Formula, Symmetry, System, Functional, Remark, Result
CaMn3SiGe3O12, "R-3, no. 148", in the CaCu3SiGe3O12 lattice, LDA+U, -, maximum spin magnetic moment on a single atom 4.627 μB
Au2AgSb, "P4/mmm, no. 123", -, PET-OMat-S (machine-learned potential), -, c11 117.0 GPa; c12 68.10 GPa; c13 89.14 GPa; c33 116.6 GPa; c44 16.95 GPa
VRuCoNi, "Pmmm, no. 47", -, DFT-r2SCAN, doubtful, bulk modulus K 222 GPa
C6Cl2As2S4, P21/c, -, rVV10, -, formation energy 0.1 eV atom⁻¹
Rb4OsO4, "C2/m, no. 12", -, DFT-r2SCAN, -, magnetization M 0.2 μB per atom
Zr2Fe2GeSb, "I-42d, no. 122", FM state, DFT-PBEsol, -, cell volume per atom 18 Å³ per atom
Sc3NbCo4, "P4/mmm, no. 123", -, SevenNet-0 (machine-learned potential), -, formation energy -0.4 eV atom⁻¹
C6H6Cl2N2O, "P-1, no. 2", -, HSE06+D3, doubtful, electron band mass 3.76 mₑ
ordered Zn0.5Cd0.5Bi4, "P-1, no. 2", -, DFT-r2SCAN, doubtful, N(E) within ~0.2 eV of EF 0.312 states/eV per atom
FeAlSn, "I4mm, no. 107", "(001) in-plane biaxial strain of +2.25%, no out-of-plane cell relaxation", LAK, "doubtful: the cells may be in different spin or electronic states, so their differences needn't come from the stated change", energy difference ΔE with respect to the unstrained lattice -3.095 meV/atom
Ga4PAsSb2, Cm, +6.75% shear strain between [001] and [010], PET-OMat-S (machine-learned potential), -, energy difference ΔE with respect to the unstrained lattice 12.54 meV/atom; σ_shear 2.282 GPa
ScIrRuB2, "I-4m2, no. 119", -, DFT-PBEsol, -, c33 256.5 GPa; c44 85.71 GPa; Hill-averaged Poisson ratio 0.305; longitudinal acoustic velocity (polycrystalline average) 5.876 km/s; polycrystalline transverse sound velocity 3.113 km/s; Debye temperature from elastic constants 452.6 K